Simulation summary

We ran r²SCAN with HSE06 band edges + a polaron self-interaction correction on sodium replacing gallium in AlGa3P4 (P-43m, no. 215) (ordered alloy) (remark: may be too deep; a charge may not be stable) and found that its double acceptor level (−/2−) above E_v is 0.87 eV and its double acceptor level (−/2−) below E_c is 1.42 eV.
When Pd on Al's site in ScAl7N8 (Cm) (an ordered alloy, on the 2a site with 4 N neighbours at a mean 1.91 Å) is calculated with r²SCAN with HSE06 band edges (remark: less sure for a partly filled d or f shell; an unsure finite-size correction; the host's gap may be too narrow), the triple acceptor level (2−/3−) above E_v is 4.19 eV and the triple acceptor level (2−/3−) below E_c is 1.16 eV.
We ran HSE06 hybrid DFT on Ni on Ti's site in anatase TiO2 (I41/amd) (net spin 0 μB at charge 0 and 1 μB at charge -1) (remark: the same atoms are lower as another defect) and found that its acceptor level (0/−) above E_v is 1.10 eV and its acceptor level (0/−) below E_c is 2.58 eV.
When antisite arsenic on the boron sublattice in zinc blende BAs (net spin moment: 0 μB for charge +2, 1 μB for charge +1) is calculated with DD-r²SCAN, the double donor level (2+/+) above E_v is 0.80 eV and the double donor level (2+/+) below E_c is 1.08 eV.
We ran HSE06 hybrid DFT on iridium replacing aluminum in AlInP2 (P-4m2, no. 115) (remark: spin-orbit coupling matters here, and is left out; less sure for a partly filled d or f shell; a lower state may be missing) and found that its donor level (+/0) above E_v is 0.60 eV, its donor level (+/0) below E_c is 1.66 eV, its acceptor level (0/−) above E_v is 1.26 eV and its acceptor level (0/−) below E_c is 1.01 eV.
We ran DD-r²SCAN on fluorine replacing oxygen adjacent to hafnium replacing lanthanum in hexagonal La2O3 (P-3m1, no. 164) (lowest-energy configuration for each charge state) (remark: not checked against measurements) and found that its double donor level (2+/+) above E_v is 5.19 eV, its pressure coefficient of the (+2/+1) charge transition level with respect to the valence band edge is 23 meV/GPa and its pressure derivative of the (+2/+1) level depth below the conduction-band minimum is -20 meV/GPa.
We ran HSEsol on sulfur replacing arsenic adjacent to a gallium vacancy in CuAu-type GaInAs2 (ordered alloy, lowest-energy configuration for each charge state) (remark: not checked against measurements) and found that its acceptor level (0/−) above E_v is 0.02 eV, its pressure coefficient of the (0/-1) charge transition level with respect to the valence band edge is -5 meV/GPa and its pressure derivative of the (0/-1) level depth below the conduction-band minimum is 101 meV/GPa.
We ran DD-r²SCAN on calcium replacing aluminum adjacent to an aluminum vacancy in α-Al2O3 (R-3c, no. 167) (lowest-energy configuration for each charge state) (remark: not checked against measurements) and found that its triple acceptor level (2−/3−) above E_v is 3.29 eV, its pressure coefficient of the (-2/-3) charge transition level with respect to the valence band edge is 14 meV/GPa and its pressure derivative of the (-2/-3) level depth below the conduction-band minimum is 37 meV/GPa.
When palladium replacing zinc in ZnMgSe2 (P-4m2, no. 115) (ordered alloy) is calculated with HSE06 hybrid DFT (remark: less sure for a partly filled d or f shell; the host's gap may be too narrow), the donor level (+/0) above E_v is 0.43 eV, the donor level (+/0) below E_c is 2.51 eV, the acceptor level (0/−) above E_v is 1.55 eV and the acceptor level (0/−) below E_c is 1.39 eV.
When potassium replacing gallium in β-Ga2O3 (C2/m, no. 12) (at the Ga site with 6 O neighbors (average distance 2.00 Å), spin moment 1 μB in the -1 charge state and 0 μB in the -2 charge state) is calculated with HISS (remark: one charge is never the lowest (negative U); this method missed its lab check), the double acceptor level (−/2−) above E_v is 2.21 eV and the double acceptor level (−/2−) below E_c is 3.18 eV.
We ran r²SCAN with HSE06 band edges on tantalum replacing aluminum in Al3GaP4 (P-43m, no. 215) (ordered alloy) (remark: spin-orbit coupling matters here, and is left out; less sure for a partly filled d or f shell) and found that its double donor level (2+/+) above E_v is 0.66 eV, its double donor level (2+/+) below E_c is 1.65 eV, its donor level (+/0) above E_v is 1.31 eV and its donor level (+/0) below E_c is 1.00 eV.
We ran HSE06 hybrid DFT on Ba on Ti's site in tetragonal PbTiO3 (P4mm) (remark: the host's gap is unsure) and found that its transition level (0/2−) above E_v is 0.60 eV and its transition level (0/2−) below E_c is 2.51 eV.
When Cu adatom on freestanding monolayer 1T-SnS2 is calculated with r²SCAN+rVV10 (remark: the adatom has sunk in, nearly as a split interstitial; such values missed their lab check), the donor level (+/0) above E_v is 1.22 eV, the donor level (+/0) below E_c is 0.74 eV and the CTL (+1/0) w.r.t. vacuum is -5.90 eV.
We ran HISS on B on Si's site next to S on Si's site in diamond cubic Si (Fd-3m) (net spin 0 μB at charge +1 and 1 μB at charge 0) (remark: this method missed its lab check) and found that its donor level (+/0) above E_v is 1.11 eV and its donor level (+/0) below E_c is 0.31 eV.
We ran r2SCAN meta-GGA on Ru on Cd's site in zinc-blende CdTe (F-43m) (net spin 1 μB at charge +1 and 2 μB at charge 0, in a metastable form at charge 0) (remark: this method missed its lab check) and found that its donor level (+/0) above E_v is 0.51 eV and its donor level (+/0) below E_c is 0.66 eV.
We ran r2SCAN meta-GGA on calcium replacing hafnium adjacent to an oxygen vacancy in monoclinic HfO2 (lowest-energy configuration for each charge state) (remark: its two charges lie on unlike sites or axes; not checked against measurements) and found that its acceptor level (0/−) above E_v is 3.49 eV, its pressure coefficient of the (0/-1) charge transition level with respect to the valence band edge is 5 meV/GPa and its pressure derivative of the (0/-1) level depth below the conduction-band minimum is 0 meV/GPa.
We ran r2SCAN meta-GGA on Ca on Al's site next to a vacancy of Al in wurtzite AlN (P63mc) (net spin 1 μB at charge -1 and 2 μB at charge -2, in a metastable form at charge -1) (remark: may be a broken-symmetry spin state; the pair isn't bound at some charges; this method missed its lab check) and found that its double acceptor level (−/2−) above E_v is 1.59 eV and its double acceptor level (−/2−) below E_c is 3.31 eV.
We ran r²SCAN with HSE06 band edges on vanadium replacing aluminum in Al3InAs4 (P-43m, no. 215) (ordered alloy) (remark: less sure for a partly filled d or f shell; this method missed its lab check) and found that its donor level (+/0) above E_v is 0.21 eV, its donor level (+/0) below E_c is 1.94 eV, its acceptor level (0/−) above E_v is 1.62 eV and its acceptor level (0/−) below E_c is 0.53 eV.
We ran HSE06 hybrid DFT on the hydrogen interstitial in B3 AlAs (net spin moment: 0 μB for charge +1, 1 μB for charge 0) (remark: one charge is never the lowest (negative U)) and found that its donor level (+/0) above E_v is 1.60 eV and its donor level (+/0) below E_c is 0.48 eV.
We ran r²SCAN+rVV10 with HSE06 band edges on the ruthenium interstitial in CdMg3Te4 (P-43m, no. 215) (ordered alloy) (remark: a lower state may be missing; spin-orbit coupling matters here, and is left out; less sure for a partly filled d or f shell; the host's gap may be too narrow) and found that its double donor level (2+/+) above E_v is 0.55 eV, its double donor level (2+/+) below E_c is 2.20 eV, its donor level (+/0) above E_v is 1.56 eV, its donor level (+/0) below E_c is 1.19 eV, its acceptor level (0/−) above E_v is 2.42 eV and its acceptor level (0/−) below E_c is 0.34 eV.
We ran HSE06 hybrid DFT on vanadium replacing tin in rutile SnO2 (net spin moment: 0 μB for charge +1, 1 μB for charge 0) and found that its donor level (+/0) above E_v is 1.11 eV and its donor level (+/0) below E_c is 1.75 eV.
We ran HSE06 hybrid DFT on rhodium replacing zinc in Zn4SeS3 (P-43m, no. 215) (ordered alloy) (remark: less sure for a partly filled d or f shell; the host's gap may be too narrow) and found that its donor level (+/0) above E_v is 0.49 eV, its donor level (+/0) below E_c is 2.55 eV, its acceptor level (0/−) above E_v is 2.14 eV and its acceptor level (0/−) below E_c is 0.89 eV.
We ran dielectric-dependent range-separated hybrid r²SCAN on an adatom of F on the Se face of free-standing Janus 2H-WSSe monolayer (remark: such values missed their lab check) and found that its donor level (+/0) above E_v is 0.26 eV, its donor level (+/0) below E_c is 2.50 eV, its CTL (+1/0) w.r.t. vacuum is -5.85 eV, its acceptor level (0/−) above E_v is 0.98 eV, its acceptor level (0/−) below E_c is 1.78 eV and its CTL (0/-1) w.r.t. vacuum is -5.13 eV.
We ran HISS on Co on Si's site in 3C-SiC (F-43m) (net spin 4 μB at charge -1 and 3 μB at charge -2) (remark: the spin is unsure; this method missed its lab check) and found that its double acceptor level (−/2−) above E_v is 2.05 eV and its double acceptor level (−/2−) below E_c is 0.70 eV.
We ran HSE06 hybrid DFT on nickel replacing arsenic in monoclinic As2Se3 (Wyckoff position 4e, coordinated by 3 Se at 2.42 Å on average) (remark: less sure for a partly filled d or f shell; this method missed its lab check) and found that its donor level (+/0) above E_v is 0.12 eV, its donor level (+/0) below E_c is 1.92 eV, its acceptor level (0/−) above E_v is 0.53 eV and its acceptor level (0/−) below E_c is 1.51 eV.
We ran r2SCAN meta-GGA on arsenic replacing nitrogen adjacent to interstitial gallium in alpha-GaN (lowest-energy configuration for each charge state) (remark: not checked against measurements) and found that its transition level (3+/+) above E_v is 1.42 eV, its pressure coefficient of the (+3/+1) charge transition level with respect to the valence band edge is 18 meV/GPa and its pressure derivative of the (+3/+1) level depth below the conduction-band minimum is 18 meV/GPa.
We ran HSE06 hybrid DFT on beryllium replacing boron adjacent to a nitrogen vacancy in zinc blende BN (lowest-energy configuration for each charge state) (remark: not checked against measurements) and found that its double donor level (2+/+) above E_v is 1.01 eV, its pressure coefficient of the (+2/+1) charge transition level with respect to the valence band edge is -17 meV/GPa and its pressure derivative of the (+2/+1) level depth below the conduction-band minimum is 20 meV/GPa.
We ran HSE06 hybrid DFT on a substitutional sulfur dopant in diamond-cubic Ge (Fd-3m, no. 227) (lowest-energy configuration for each charge state) and found that its donor level (+/0) above E_v is 0.48 eV, its pressure coefficient of the (+1/0) charge transition level with respect to the valence band edge is -18 meV/GPa and its pressure derivative of the (+1/0) level depth below the conduction-band minimum is 69 meV/GPa. Measurements on Ge (Fd-3m) find a defect level below the conduction band of 0.3 eV (for S, donor (+/0), substitutional).
We ran G0W0@r²SCAN + r²SCAN relaxation energies on Rh on Al's site in Ga7AlAs8 (F-43m) (an ordered alloy) (remark: spin-orbit coupling matters here, and is left out; less sure for a partly filled d or f shell; a lower state may be missing; a doubtful quasiparticle; not converged with the cell's size; not checked against measurements) and found that its acceptor level (0/−) above E_v is 1.02 eV.
When C on O's site next to C on Si's site in alpha-quartz SiO2 (P3221) (in its lowest form at each charge) is calculated with r2SCAN meta-GGA (remark: not checked against measurements), the donor level (+/0) above E_v is 2.64 eV.
When the platinum interstitial in CaF2 (Fm-3m, no. 225) is calculated with G0W0@r²SCAN + r²SCAN relaxation energies (remark: a lower state may be missing; spin-orbit coupling matters here, and is left out; less sure for a partly filled d or f shell; the host's gap may be too narrow; not converged with the cell's size; not checked against measurements), the donor level (+/0) above E_v is 6.11 eV and the transition level (0/2−) above E_v is 7.86 eV.
When Ru on Bi's site in Aurivillius-phase SrBi2Ta2O9 (Cmc21) is calculated with r²SCAN with HSE06 band edges (remark: less sure for a partly filled d or f shell; the host's gap is unsure), the double donor level (2+/+) above E_v is 1.96 eV, the double donor level (2+/+) below E_c is 1.81 eV, the donor level (+/0) above E_v is 2.40 eV, the donor level (+/0) below E_c is 1.36 eV, the acceptor level (0/−) above E_v is 3.08 eV and the acceptor level (0/−) below E_c is 0.69 eV.